Calculations on Mo₂WAl (space group Fm3̄m, cubic) (cell parameters taken from Ti₂WAl) with r2SCAN-L yield a density of states within about 0.2 eV of the Fermi level of 0.899 states/eV per atom and a mean Fermi velocity of 4.050 10⁵ m/s. With DFT-PBEsol, we obtain for FrAgCu₂Se₂ (space group C2/m, monoclinic) (-1% (010) biaxial strain) a volume of 30.3 Å³/atom. With RPA@r2SCAN, we obtain for TiNbMg (space group Imm2, orthorhombic) a formation energy of 0.18 eV/atom. Calculations on NiSiO3 (space group R-3) (-0.75% uniaxial strain along [0001]) with MACE-MPA-0 (machine-learned potential) yield a lowest optical phonon at the zone centre (negative if imaginary) of 164.1 cm⁻¹. Calculations on Bi₄SSe₅ (space group C2/m, monoclinic) with r2SCAN+D3(BJ) (remark: doubtful: it includes the strain energy of another functional's geometry) yield a formation energy of -0.36 eV/atom. With DFT-HSE06, we obtain for La4Mg3Ga (space group R-3m) a lowest optical phonon at the zone centre (negative if imaginary) of 63.56 cm⁻¹. With DFT-PBEsol, we obtain for Mg₂Zn₃Se₅ (space group I4̄m2, tetragonal) an elastic constant C13 of 47.99 GPa, an elastic constant C33 of 77.44 GPa, an elastic constant C44 of 27.77 GPa, a Poisson's ratio (Hill average) of 0.334, a longitudinal speed of sound in a polycrystal of 4.384 km/s and a transverse speed of sound in a polycrystal of 2.189 km/s. Calculations on B₂PAs (space group P4̄m2, tetragonal) with DFT-HSE06 yield a calculated band gap of 1.79 eV. With DFT-r2SCAN, we obtain for Ti3TaSn2 (space group P-3m1) a resistivity at 300 K of 74.9 μΩ cm. With SevenNet-0 (machine-learned potential), we obtain for Mo₂IrZn (space group P4/mmm, tetragonal) (cell parameters taken from Fe₂IrZn) a lowest optical phonon at the zone centre (negative if imaginary) of 134.9 cm⁻¹. Calculations on AgAlO2 (space group P63/mmc) (+2.25% shear strain between [11-20] and [0001]) with DFT-r2SCAN yield an energy relative to the unstrained cell of 0.336 meV/atom and a shear stress of 0.411 GPa. Calculations on Mg₂BeHgZn₂Te₃S₃ (space group P1, triclinic) with DFT-PBEsol yield a formation energy of -0.67 eV/atom. Experimentally, Ga0.8In0.2As (alloy, F-43m) has a band gap of 1.13 eV (film, 300 K, direct, epitaxial single crystal on (100) GaAs, n = 1e17 to 1e18 cm-3, electroreflectance). Calculations on InGa4As5 (space group I-4m2) with SOGGA11-X yield a calculated band gap of 2.46 eV. With PET-OMat-S+D3(BJ) (machine-learned potential), we obtain for BiPSe₂I₂ (space group Pm, monoclinic) a volume of 31.3 Å³/atom. Calculations on B₃NP₂ (space group Imm2, orthorhombic) with PBEsol on HSE06 bands + spin-orbit coupling yield an electron mobility at 300 K (mean over directions) of 583.1 cm²/(V s) and a hole mobility at 300 K (mean over directions) of 921.5 cm²/(V s). Calculations on CaMgSe₂ (space group P4/mmm, tetragonal) with PET-MAD-S 1.6 (machine-learned potential) (remark: without LO-TO splitting) yield a highest zone-center phonon of 240 cm-1. With DFT-r2SCAN, we obtain for AgHg₂AlTe₄ (space group I4̄2m, tetragonal) a density of 6.573 g/cm³, a mean distance to the nearest neighbour of 2.711 Å, a lattice constant a of 6.472 Å, a lattice constant c of 12.62 Å and a mean distance from the Al site to its 4 nearest neighbours of 2.640 Å. Calculations on LaPdZnGe₂ (space group I4̄m2, tetragonal) with PET-OMAD-S (machine-learned potential) yield a lowest optical phonon at the zone centre (negative if imaginary) of -26.19 cm⁻¹. Calculations on Co₃Si (space group Pm3̄m, cubic) (+1.5% (111) biaxial strain) with TPSS yield a magnetic moment of 0.77 μB/atom. Calculations on Pt3S2Se4 (space group P3m1) with r2SCAN+rVV10 yield a formation energy of -0.46 eV/atom. With BEEF-vdW, we obtain for cubic perovskite cesium magnesium chloride a formation energy of -2.10 eV/atom. Calculations on PtCu2Al2 (space group P3m1) with PET-MAD-S 1.6 (machine-learned potential) (remark: without LO-TO splitting) yield a highest zone-center phonon of 363 cm-1. With DFT-r2SCAN, we obtain for AgTlSiSe₄ (space group I4̄, tetragonal) an electron effective mass of 0.17 m_e. With PET-MAD-S 1.6+D3(BJ) (machine-learned potential), we obtain for TlAlSSe (space group Pm, monoclinic) a lowest optical phonon at the zone centre (negative if imaginary) of 33.18 cm⁻¹.